| crystal | space group | case | theory | remark | result |
|---|---|---|---|---|---|
| amorphous GaZnO_x (Ga/Zn = 2/1) | - | Zn atom (bonded to 4 O; 3.63 Å from the defect) at an O vacancy holding one H (charge +1; as H on metal; the missing O was bonded to 2 Ga and 1 Zn; nearest metals Ga at 1.8 Å, Zn at 2.1 Å, Ga at 2.7 Å, Ga at 3.6 Å and Ga at 3.6 Å) | DFT (r2SCAN) | not checked against measurements; a learned potential made the glass; without the cell's charged background, about 0.2 eV higher per unit of positive charge; with the core hole its sign may differ | initial-state Zn 1s binding energy relative to the average for zinc in the defect-free film -0.28 eV; Zn 1s binding energy shift in the initial-state approximation, relative to the same atom without the defect 0.10 eV |
| clean monoclinic HfO2(-111) slab | - | O atom (in C12H10Co2O6; bonded to C, and to Hf of the surface; O-C 1.25 Å, O-surface Hf 2.14 Å) of reacted dicobalt hexacarbonyl tert-butylacetylene (rearranged), coverage 0.76 per nm² | r²SCAN ΔSCF on r²SCAN+rVV10 geometries | not checked against measurements; other products may be lower; less sure, as electrons probably drifted into a level that the hole pulls down | core-level O 1s binding-energy shift (relative to O bonded to C in gaseous CCTBA) -2.37 eV; final-state (screening) part of the O 1s shift (relative to O bonded to C in gaseous CCTBA) -1.42 eV |
| elemental silicon | Fd-3m, cubic | Ar interstitial at the perfect 60° dislocation, Burgers vector 1/2⟨110⟩, line along ⟨110⟩, glide plane (111), core structure: glide set, with a 5/7 ring and its core atoms paired along the line, one defect per 15.4 Å of line | HSE06 on r²SCAN geometries | the same calculation in r2SCAN missed its lab check | Eb to the dislocation (Eb > 0 attractive), EF − E_VBM = 0.23 eV 4.65 eV; Eb to the dislocation (Eb > 0 attractive), EF − E_VBM = 0.73 eV 4.70 eV |
| diffusion of F toward the bulk at the Al-terminated θ-CuAl2(001) surface | - | the most weakly bound atom of an adsorbed layer of 9.6 F atoms/nm² (7 per cell), with the others left on the surface, from its most stable site on the surface to that up to 2.15 Å deep | r²SCAN+rVV10 on rescaled rev-vdW-DF2 geometries | not checked against measurements; the layer reconstructs the surface, and other reconstructions may be lower; a whole plane shifted sideways, so it may depend on the slab's size; the saddle leads to a state with a displaced host atom | overall barrier height excluding zero-point energy 1.55 eV |
| RuCl2(CO)3 on Al/Ru(0001) at an Al precoverage of 13.2 atoms/nm² | - | 1.59 nm² cell | rev-vdW-DF2 | an adsorbed state may be short-lived; it may split as it lands; the search may have missed a lower arrangement of the layer | minimum adsorbate–surface Ru–Al distance 2.68 Å; minimum adsorbate–surface C–Al distance 2.09 Å; minimum adsorbate–surface O–Al distance 1.85 Å; minimum adsorbate–surface Cl–Al distance 2.23 Å; maximum Ru-C bond length within the adsorbate 1.94 Å; maximum C-O bond length within the adsorbate 1.31 Å |
| clean Mo(110) | - | band of the C-H stretch of CH bonded to two C and three Mo (mixed with the C-H stretch of CH bonded to two C, Mo and Pt; the higher in wavenumber of 2 such; one mode per cell) at the reacting site after the step Pt(MeCp)Me3 → Pt(MeCp)Me2* + Me*, 1.1 nm² cell | DFT (PBEsol) | such values missed their lab check in r2SCAN+rVV10; other bonds also changed, which the equation doesn't show; the product may have lower forms | harmonic vibrational wavenumber ν̃ 2936 1/cm |
| 4H-carborundum | - | technetium-on-silicon substitution (Tc_{Si}), 4H polytype, charge 0, spin 1/2, on the quasi-cubic site of Si, about C1 symmetry, nucleus: Tc with 4 C at 1.97 to 2.04 Å, part of the defect and with the most spin | DD-PBE0 on HSE06 geometries | not checked against measurements | quadrupole coupling constant CQ of ⁹⁹Tc -36.9 MHz |
| tungsten(IV) sulfide | - | PKA on the S sublattice, 2H polytype, bonded to 3 W, 150-atom cell at 0 K, at r2SCAN+rVV10's lattice, kicked about 3° off [10-10], 65° from pointing at a bonded neighbour, on a line that passes 1.4 Å from the W atom 3.7 Å ahead | r²SCAN molecular dynamics | not checked against measurements; may be off, as a trajectory didn't conserve energy well | Ed (any lasting lattice damage) 23.7 eV; displacement threshold energy Ed for creating a Frenkel pair of any atom 23.7 eV |
| aqueous conversion of [TiF2(OH)2(H2O)2]⁻ (distorted octahedral, doublet) to [TiF2(OH)2(H2O)]⁻ (trigonal bipyramidal, doublet) | - | balanced by liquid water | r²SCAN-D4/SMD//B3LYP-D4 with no outer waters | not checked against measurements | standard Gibbs free energy change at 25 °C -0.4 kJ/mol |
| (101) surface of α-cristobalite SiO2 with 4.9 Q³ silanols/nm² | - | band of the rock of CH3 bonded to Si (mixed with the antisymmetric Si-C stretch of CH3 bonded to Si; the 2nd highest in wavenumber of 3 such; 2 modes per cell) at the reacting site before the step O-SiMe3* + AlMe2(OiPr) → O-AlMe(OiPr)* + SiMe4 (earlier: SiMe3(NMe2) binds at O-H and loses NMe2 as HNMe2), 1.6 nm² cell | rev-vdW-DF2 | such values missed their lab check in r2SCAN+rVV10 | intensity-weighted mean harmonic frequency 748 1/cm |
| Ge(100)-(2×1) slab with one OH at the same end of every dimer in a row and one H at the opposite end | - | Cl atom (bonded to Hf; one of 4 alike) of intact adsorbed HfCl4, coverage 0.78 per nm² | r²SCAN on r²SCAN+rVV10 geometries | at best metastable, as a reacted form is lower | ground-state QTAIM charge of Cl -0.65 e; Bader charge of Cl with the core hole (hole charge included) 0.07 e; ΔN_Bader of the adsorbate (core-hole state minus ground state, overestimates charge transfer) 0.13; max–min spread in initial-state Cl 2p3/2 chemical shifts among like atoms 0.32 eV |
| reaction Hf(N(CH3)2)4(NH2)* → Hf(N(CH3)2)3(NH2)* + N(CH3)2* on Hf/N-terminated HfN(100) | - | - | optB88-vdW//rev-vdW-DF2 | the same calculation in rev-vdW-DF2 missed its lab check | ETS − EIS, with the adsorbed reactant as initial state 0.68 eV |